## AlH2Cp adsorbed on Al-terminated RuAl(100)
rev-vdW-DF2 results
shortest bond from adsorbate Al to surface Ru: 2.52 Å
shortest bond from adsorbate Al to surface Al: 2.56 Å
shortest bond from adsorbate H to surface Al: 1.79 Å
longest C-C bond length within the adsorbate: 1.45 Å
Al-C bond length within the adsorbate: 2.05 Å
Al-H bond length within the adsorbate: 1.75 Å

## IrAl (CsCl prototype), Σ5 (310)[001] symmetric tilt GB, Al on Ir site, boundary-plane supercell of 0.85 nm² containing one antisite atom
PBEsol results
remark: not checked against measurements
Rice-Wang change in the work of separation per antisite atom (negative if embrittling) (antisite atom at its most stable site on either fracture surface): -1.46 eV

## gas-phase ligand exchange between Rh(CH2CHCH2)3 and SiH2I2 to form Rh(CH2CHCH2)2I and SiH2ICH2CHCH2
ωB97X-D3(BJ) results
Rh-C distance (reacting bond in the first reactant): 2.13 Å
Rh-C Mayer bond order (reacting bond in the first reactant): 1.77
Hirshfeld charge on the Rh in the first reactant: 0.39 e
Si-I distance (reacting bond in the second reactant): 2.41 Å
Si-I Mayer bond order (reacting bond in the second reactant): 1.18
Hirshfeld charge on the Si in the second reactant: 0.24 e

## LiF surface with (100) orientation, reaction Li* + F* + HI(g) → Li vacancy + LiI(g) + HF(g) at a top Li atom (originally bonded to 5 F), 1.18 nm² surface cell
ωB97M-V//r2SCAN+rVV10 results
remark: r2SCAN+rVV10 missed its lab check on which materials etch
overall reaction energy per atom removed: 3.56 eV

## Na2In (C222_1, orthorhombic), after r2SCAN structural relaxation, unit cell with a < c < b
HSE06 + Boltzmann transport with a constant relaxation time results
remark: the same calculation in r2SCAN missed its lab check on Hall coefficients for a constant mean free path; its Fermi surface is small, so slight doping could change this greatly
ordinary weak-field Hall coefficient at 295 K (negative if electron-like) (field along a): -225 ×10⁻¹⁰ m³/C
ordinary weak-field Hall coefficient at 295 K (negative if electron-like) (field along b): -393 ×10⁻¹⁰ m³/C
ordinary weak-field Hall coefficient at 295 K (negative if electron-like) (field along c): -574 ×10⁻¹⁰ m³/C
ordinary weak-field Hall coefficient at 295 K (negative if electron-like) (averaged over directions): -398 ×10⁻¹⁰ m³/C

## dissociation step *C2H5 → *CH3 + *CH2 on the (321) facet of Mo
RPBE//rev-vdW-DF2 results
remark: not checked against measurements
reaction energy (each species adsorbed separately): -0.14 eV

## C2H2_ad → 2 CH_ad on Al/Sc-terminated Al3Sc(111)
RPBE//rev-vdW-DF2 results
activation barrier from the adsorbed reactant: 1.18 eV
energy of the transition state relative to the gas-phase reactant: -0.53 eV

## amorphous InGaZnO4, O atom (neighbours Ga at 1.82 Å (which has 4 O), Zn at 2.02 Å (5 O), In at 2.10 Å (6 O)), sample 5, generated by quenching, no defect introduced, smeared by 1 eV, energy axis anchored to the peak position measured for ZnO
r2SCAN with a full core hole results
remark: such values missed their lab check; a learned potential made the glass
onset of the O K-edge absorption (where the cross-section reaches 0.25 Mb): 531.76 eV
centroid of the O K-edge absorption (over 528 to 548 eV): 538.51 eV
peak energy of the O K-edge absorption (1st of 3 peaks): 533.6 eV
peak energy of the O K-edge absorption (2nd of 3 peaks): 539.0 eV
peak energy of the O K-edge absorption (3rd of 3 peaks): 543.0 eV

## a-SiO2, one triplet O2 molecule, one supercell's bottleneck, ring window of 7 Si + 7 O atoms, centered 2.25 Å from the nearest atom of the guest-free host, minimum contact distance d(O–O) = 2.52 Å
PBE0-D3(BJ) on r2SCAN+rVV10 geometries results
remark: not checked against measurements; a learned potential made the glass; the search can miss sites where the gas takes an electron or reacts
barrier to permeation (highest point of the easiest path through the glass, relative to the free gas): 0.63 eV
barrier to diffusion (highest point of the easiest path through the glass, relative to the lowest site): 0.81 eV

## macedonite (PbTiO3), In_Ti
DD-RSH-CAM results
remark: this charge state isn't settled
distance from the In atom to its nearest neighbour, O (charge +1): 2.06 Å
displacement of the In atom from the lattice site (charge +1): 0.11 Å
distance from the In atom to its nearest neighbour, O (charge 0): 2.08 Å
displacement of the In atom from the lattice site (charge 0): 0.04 Å
distance from the In atom to its nearest neighbour, O (charge -1): 2.03 Å
displacement of the In atom from the lattice site (charge -1): 0.08 Å

## Ag (Fm-3m, cubic), bound vacancy–fluorine pair, F coordinated by 12 Ag, vacancy formation energy included, F from HF releasing H2
RPBE on rescaled r2SCAN geometries results
remark: not checked against measurements
solution energy (without zero-point energy): 1.34 eV

## free-standing single layer of 1T-SnS2 with one adsorbed hafnium atom
dielectric-dependent range-separated hybrid r2SCAN results
remark: such values missed their lab check
transition level above valence band (+2/+1): 1.90 eV
transition level below conduction band (+2/+1): 1.68 eV
transition level relative to the vacuum level (+2/+1): -6.12 eV
transition level above valence band (-1/-2): 2.91 eV
transition level below conduction band (-1/-2): 0.67 eV
transition level relative to the vacuum level (-1/-2): -5.11 eV

## a-Si2N2O, reaction Si-N + HF → Si-F + H-N of one molecule with one Si-N bond, single site selected for low ETS, d(Si–N) = 1.73 Å, attacked Si bonded to 3 O + 1 N, leaving N to 3 Si, ∠Si–N–Si = 116° and 123° from this bond
r2SCAN+rVV10 results
remark: a learned potential made the glass
zero-point correction to the energy of the molecule beside the bond before it reacts (relative to the free gas and the empty glass): 0.07 eV

## Cu (Fm-3m, cubic), tungsten impurity atom on the (111) facet, substitutional W in the topmost Cu layer midway between close-packed steps (type B, triangular microfacet), W–W spacing 7.6 Å in the step direction, unreconstructed vicinal (332) with 11.7 Å terraces
r2SCAN+rVV10 on rescaled PBEsol geometries results
magnetic moment of W: 0.5 μB

## MoC (P-6m2), Cu on Mo's site
RPBE on r2SCAN geometries results
remark: not checked against measurements
solution energy (against bulk Cu and bulk Mo): 3.94 eV

## GdScO3 perovskite, (001)-oriented film under +3% biaxial strain, space group Cc
PBEsol results
remark: not checked against measurements
strain energy relative to the stress-free cell: 190.2 meV per formula unit
mean in-plane stress (positive if tensile): 4.4 GPa

## amorphous phase of In-Ga-Zn-O with 10:1:1 cation stoichiometry, O atom (neighbours Ga at 1.87 Å (which has 4 O), In at 2.07 Å (5 O), In at 2.09 Å (3 O); 3.29 Å from the defect) at an O vacancy (charge +1; the missing O was bonded to 3 In; nearest metals In at 1.7 Å, In at 2.2 Å, In at 2.3 Å, In at 3.2 Å and In at 3.6 Å)
r2SCAN results
remark: not checked against measurements; a learned potential made the glass; this form is never the stable one in HSE06
isotropic ¹⁷O hyperfine coupling: -34.1 MHz
principal ¹⁷O hyperfine value (smallest in size): -24.3 MHz
principal ¹⁷O hyperfine value (middle in size): -24.6 MHz
principal ¹⁷O hyperfine value (largest in size): -53.4 MHz

## an extra Ru atom in organosilicate glass (SiCOH) with one methyl group to each Si, charge +2, mean over cells' lowest sites
r2SCAN results
remark: this method missed its lab check; the glass is a bond-switching model
distance from Ru to its nearest atom: 1.97 Å

## Pca2_1 Hf0.5Zr0.5O2 (111) slab in vacuum (5 cation layers), c-axis polarization, alternating hafnium and zirconium planes, uptake of 1 NH2⁻ per 45 Å² on the positive face and as many H⁺ on the negative face
LDA on r2SCAN+rVV10 geometries results
remark: not checked against measurements; sensitive to the arrangement of H
vacuum level at the polarization's positive face minus that at its negative face: 0.15 eV

## Ga-Zn-O in the amorphous phase (Ga:Zn at. ratio 2:1), Zn atom (bonded to 3 O; to 4 O without the defect; 2.48 Å from the defect) at an O vacancy holding one H (charge -1; as H on metal; the missing O was bonded to 2 Ga and 2 Zn; nearest metals Ga at 1.1 Å, Ga at 1.7 Å, Zn at 2.5 Å, Ga at 3.2 Å and Zn at 3.4 Å)
r2SCAN results
remark: such values missed their lab check; a learned potential made the glass; metals trap two of the electrons, and in HSE06 such forms are almost never as stable as charge +1; includes a lasting rearrangement of the glass
quadrupole coupling C_Q of ⁶⁷Zn: 42.8 MHz
field-gradient asymmetry η: 0.43

## amorphous SiOCN with 11% H (modelled as Si40O40N18C10H14), reaction Si-O + HF → Si-F + H-O of one molecule with one Si-O bond, at one 1.65 Å bond picked for a low transition state, with the attacked Si bonded to 1 O, 2 N and 1 C, and the leaving O to 2 Si at an angle of 121° to the bond
transition-state theory on r2SCAN+rVV10 results
remark: not checked against measurements; the glass is a bond-switching model; may be several orders of magnitude too high; the highest of 2 saddles; no tunnelling or back reaction
log10 of the rate constant in s⁻¹ (once the molecule is beside the bond, 25 °C): 1.0
log10 of the rate per bond in s⁻¹ (in equilibrium with the gas at 1 bar, 25 °C): 1.0

## dissociative electron attachment to gas-phase SBr yielding Br⁻ and S
CCSD(T)//ωB97X-D3(BJ) results
remark: not checked against measurements
thermochemical threshold energy at 0 K: -0.87 eV

## amorphous In-Ga-Zn oxide (In:Ga:Zn = 1:1:4), O atom (bonded to 1 Ga and 2 Zn; 2.98 Å from the defect) at an O vacancy (charge +2; the missing O was bonded to 1 Ga and 3 Zn; nearest metals Zn at 1.8 Å, Zn at 2.3 Å, Zn at 2.3 Å, Ga at 2.3 Å and Ga at 3.2 Å)
r2SCAN results
remark: such values missed their lab check; a learned potential made the glass; includes a lasting rearrangement of the glass
quadrupole coupling C_Q of ¹⁷O: 4.31 MHz
field-gradient asymmetry η: 0.40

## gas-phase reaction Ru(CH2CHCHCH2)(CO)3 → Ru(CO)3 + CH2CHCHCH2
rev-vdW-DF2//PBE0-D3(BJ) results
remark: not checked against measurements
reaction enthalpy at 298 K: 257.3 kJ/mol